Calculated properties

monoclinic Ti<sub>4</sub>SSe<sub>6</sub>Te [Pm, #6] by PBE+D3(BJ) → ⟨d⟩ from the Ti site to its 6 NNs 2.572 Å
β-Y<sub>2</sub>Si<sub>2</sub>O<sub>7</sub> by GW (G0W0@PBE) → calculated bandgap energy 6.86 eV
monoclinic TiGe<sub>2</sub>O<sub>6</sub> [C2, #5], -2% equibiaxial strain in (010) by SevenNet-l3i5 (machine-learned potential) → mean atomic volume 15.8 Å³/atom
HgTe [P3221] by r²SCAN+rVV10 → lowest zone-center optical phonon frequency (negative if imaginary) 23.48 1/cm
monoclinic GeSn<sub>2</sub>C<sub>3</sub> [C2/m, #12] by PBEsol → heat of formation 0.87 eV atom⁻¹
trigonal Hg<sub>2</sub>Zn<sub>2</sub>S<sub>3</sub>Se [P3m1, #156] by RPBE → lowest zone-center optical phonon frequency (negative if imaginary) 16.30 1/cm
rhombohedral Si<sub>3</sub>Ge<sub>7</sub> [R3m, #160] by GFN1-xTB (tight binding) → Voigt–Reuss–Hill shear modulus 35.83 GPa, Young's modulus E in the Hill approximation 92.40 GPa, single-crystal elastic constant C11 125.4 GPa, single-crystal elastic constant C12 50.58 GPa, single-crystal elastic constant C13 43.89 GPa, single-crystal elastic constant C33 130.7 GPa
orthorhombic TiPtSi<sub>2</sub> [Pmmm, #47], -2.4% [010] uniaxial strain by PBE → density of states within about 0.4 eV of the Fermi energy 0.549 states/eV per atom
HfZrS<sub>2</sub>Se<sub>2</sub>, nanosheet by RPBE → calculated minimum direct band gap 0.708 eV
tetragonal W<sub>3</sub>MoO<sub>12</sub> [P4mm, #99] by PBEsol → unit-cell parameter a 7.494 Å, c 3.961 Å, ρ<sub>calc</sub> 6.267 g/cm^3, ⟨d<sub>NN</sub>⟩ 1.814 Å, maximum first-shell bond length around molybdenum 1.891 Å
GaP, (001) plane strained biaxially by +2.4%, remaining dimensions unchanged by RPBE+D3 → electron effective mass m* 0.09 m0 [experimental value: GaP (F-43m): electron mass = 0.25 m_e (n-type, cyclotron mass, B along [100], pulsed-field cyclotron resonance)]
rutile VO<sub>2</sub> [P4<sub>2</sub>/mnm, #136], -0.8% equibiaxial strain in (100) by SevenNet-0 (machine-learned potential) → strain energy E<sub>s</sub> 1.886 meV per atom, direction-averaged in-plane stress σ<sub>ip</sub> (positive for tension) -1.305 GPa
Ga4As3P [P-43m] by PET-OMat-S+D3(BJ) (machine-learned potential) → lowest zone-center optical phonon frequency (negative if imaginary) 67.41 1/cm
CdI2-type PtO<sub>2</sub> by PET-MAD-S 1.6+D3(BJ) (machine-learned potential) (remark: without LO-TO splitting) → highest-frequency Γ mode without LO–TO splitting 566 1/cm [experimental value: highest zone-centre phonon = 560 cm⁻¹ (α, Eg, highest of Raman-active modes only, Raman scattering)]
tetragonal Li<sub>2</sub>PbNAs [P4/mmm, #123], -1% equibiaxial strain in (001) by LDA → density of states within about 0.2 eV of the Fermi energy 0.481 states/eV per atom, strain energy E<sub>s</sub> 1.676 meV per atom, direction-averaged in-plane stress σ<sub>ip</sub> (positive for tension) -1.776 GPa
ZrVO4 [Pmc21], spins ferromagnetic by HSE03 → highest spin moment of any atom 0.769 μ_B
rhombohedral MnSbO<sub>3</sub> [R3m, #160], -3% equibiaxial strain in (0001) by RPBE → highest spin moment of any atom 3.673 μ_B
cubic BaTiO3 [Pm-3m], -3.6% uniaxial strain along [110] by AM05 → calculated bandgap energy 1.58 eV [experimental value: unstrained BaTiO3 (Pm-3m): band gap = 3.41 eV (thermal gap from high-temperature equilibrium conductivity (above 600 C), conductivity minimum vs PO2)]
tetragonal Sr<sub>3</sub>Hf<sub>2</sub>SnO<sub>9</sub> [P4/mmm, #123] by HSE06@PBE → calculated bandgap energy 4.72 eV
orthorhombic In<sub>5</sub>P<sub>4</sub>As [Imm2, #44] by PBE+D3(BJ) → heat of formation -0.22 eV atom⁻¹
monoclinic BiMn<sub>2</sub>VO<sub>7</sub> [Cm, #8], +2% equibiaxial strain in (001) by PBE → electron effective mass m* 0.77 m0
hexagonal Ge<sub>2</sub>SiC [P-6m2, #187], at p = 1 GPa by LDA → calculated bandgap energy 0.00 eV
TaNbFe4In2 [R-3m] by PBE (remark: doubtful) → density of states within about 0.2 eV of the Fermi energy 0.200 states/eV per atom
trigonal CdCu<sub>3</sub>O<sub>4</sub> [P3m1, #156] by MACE-MPA-0 (machine-learned potential) → Voigt–Reuss–Hill shear modulus 14.05 GPa, Young's modulus E in the Hill approximation 40.40 GPa, single-crystal elastic constant C11 131.4 GPa, single-crystal elastic constant C12 106.3 GPa, single-crystal elastic constant C13 87.45 GPa, single-crystal elastic constant C33 143.5 GPa
trigonal InGaN<sub>2</sub> [P3m1, #156] by PBE+D3(BJ) → lowest zone-center optical phonon frequency (negative if imaginary) 103.3 1/cm
rhombohedral Li<sub>2</sub>Mn<sub>3</sub>GaO<sub>8</sub> [R-3m, #166], at p = 16 GPa by HSE06 → calculated bandgap energy 0.00 eV
rhombohedral ScInN<sub>2</sub> [R-3m, #166], +1% equibiaxial strain in (10-10) by PBEsol → mean atomic volume 12.0 Å³/atom
orthorhombic TiHfSi<sub>4</sub> [F222, #22], at the lattice parameters of TiNbSi<sub>4</sub> by PBEsol → calculated bandgap energy 0.00 eV
cubic LaLuAl<sub>2</sub>O<sub>6</sub> [Fm-3m, #225] by PBEsol → lowest zone-center optical phonon frequency (negative if imaginary) -266.1 1/cm
orthorhombic TaWSi<sub>4</sub> [Cmmm, #65], -0.75% [001] uniaxial strain by PBEsol → mean atomic volume 13.8 Å³/atom
cubic SrZrO3 [Pm-3m] by LAK → calculated bandgap energy 4.07 eV
rutile-type ZrO<sub>2</sub>, -0.75% equibiaxial strain in (001) by PBEsol → lowest zone-center optical phonon frequency (negative if imaginary) 99.47 1/cm, mean electronic dielectric constant ε<sub>∞</sub> 5.163, orientationally averaged refractive index in the long-wavelength limit 2.272, double refraction (n<sub>e</sub> − n<sub>o</sub>) 0.138 [experimental value: unstrained ZrO2 (phase not stated): electronic permittivity = 4.8 (from refractive index squared), refractive index = 2.2 (mean index), size of the birefringence = 0.07]